{"compound": "joint attack of aqueous H3PO4 and H3O⁺ on cluster-modeled low-k organosilicate (Si(CH3)2(OH)-OSiH3) with Si-O bond rupture", "system": "3 further explicit waters, etchant at 1 mol/L, its parts already together, direct path with no adduct", "method": "ωB97M-V/C-PCM//B3LYP-D4", "remark": "this method missed its lab check", "reactant-complex free energy at 25 °C, referenced to the free reactants [kJ mol⁻¹]": 26.3, "ΔG_TS vs. isolated reactants (Si–O formation + Si–O scission + 2 H transfers, T = 25 °C) [kJ mol⁻¹]": 88.5, "relative Gibbs energy of the post-reaction complex (25 °C, separated reactants as zero) [kJ mol⁻¹]": 34.1}
{"compound": "amorphous Ga2O3", "system": "O atom (bonded to 2 Ga; to 3 Ga without the defect; 1.44 Å from the defect) at an O vacancy holding two H (charge +2; as one H on metal and a hydroxyl; the missing O was bonded to 3 Ga; nearest metals Ga at 1.8 Å, Ga at 1.8 Å, Ga at 2.3 Å, Ga at 2.9 Å and Ga at 3.3 Å)", "method": "HSE06 on r2SCAN geometries", "remark": "such values missed their lab check; a learned potential made the glass", "¹⁷O QCC (C_Q) [MHz]": -5.46}
{"compound": "zinc-blende GaP", "space_group": "F-43m", "system": "Cu on Ga's site, net spin 1 μB at charge -1 and 0 μB at charge -2", "method": "DD-r2SCAN", "ε(-/2-) − E_v [eV]": 0.88, "E_c − ε(-/2-) [eV]": 1.48}
{"compound": "cubic Al2La", "space_group": "Fd-3m", "system": "vacancy–C defect pair (V_La–C_i)", "method": "DFT-r2SCAN", "remark": "not checked against measurements; a host atom left its site as it relaxed", "formation energy relative to the most stable C site in the extreme Al-rich limit, where a native defect has zero formation energy [eV]": 0.00, "formation energy relative to the most stable C site in the extreme La-rich limit, where a native defect has zero formation energy [eV]": 2.39, "formation energy above that of the most favorable C site, for chemical potentials at the middle of their allowed range [eV]": 1.06}